At the r²SCAN+rVV10 level, the reaction Ru(tmm)(CO)3 → Ru(tmm)(CO)2* + CO (Ru(tmm)(CO)3 = tricarbonyl(trimethylenemethane)ruthenium) on alpha-cristobalite SiO2(101) with 4.9 surface OCH3 sites/nm² (1.63 nm² cell) shows a d_TS(Ru–O) of the bond formed in the reaction of 2.70 Å, a d_TS(Ru–C) of the bond cleaved in the reaction of 2.72 Å, a lower bound on the imaginary frequency along the reaction coordinate at the transition state of 110 1/cm and a zero-point energy correction to the transition-state energy relative to the separated reactants of -0.03 eV. According to r²SCAN+rVV10, the reaction RuO4 → Ru* + O* + O* + O* + O* (in which further bonds part too) on bare Ta(110) surface (1.23 nm² cell) (remark: a structure isn't fully relaxed; other bonds change too) has a d_TS(Ru–O) of the bond cleaved in the reaction of 2.38 Å, a lower bound on the imaginary frequency along the reaction coordinate at the transition state of 215 1/cm and a zero-point energy correction to the transition-state energy relative to the separated reactants of -0.09 eV. At the r²SCAN+rVV10 level, the reaction Ru(EtCp)2 → Ru(EtCp)* + EtCp* (Ru(EtCp)2 = bis(ethylcyclopentadienyl)ruthenium) on hydroxylated h-La2O3(0001) with 10.0 OH nm⁻² (1.20 nm² cell) (remark: crowded by its periodic images; the saddle covers only part of the step; the slab has a lower form; the surface has many forms, and lower ones may exist) shows a d_TS(Ru–O) of the bond formed in the reaction of 2.27 Å, a d_TS(C–La) of the bond formed in the reaction of 3.62 Å, a Ru-C interatomic distance at the TS geometry (min. of 5 bonds broken in the reaction) of 2.19 Å, a longest of the 5 scissile Ru–C bond lengths in the TS geometry of 3.48 Å and a lower bound on the imaginary frequency along the reaction coordinate at the transition state of 54 1/cm. According to r²SCAN+rVV10, the reaction Ru(tmm)(CO)3 → Ru(tmm)(CO)2* + CO (Ru(tmm)(CO)3 = tricarbonyl(trimethylenemethane)ruthenium) on (001)-oriented monoclinic HfO2 with an aminated surface of 3.8 NH2 bridges and 3.8 OH bridges per nm² (1.06 nm² cell) (remark: the slab has a lower form) has a d_TS(Ru–O) of the bond formed in the reaction of 3.01 Å, a d_TS(Ru–C) of the bond cleaved in the reaction of 2.89 Å, a lower bound on the imaginary frequency along the reaction coordinate at the transition state of 98 1/cm and a zero-point energy correction to the transition-state energy relative to the separated reactants of -0.04 eV.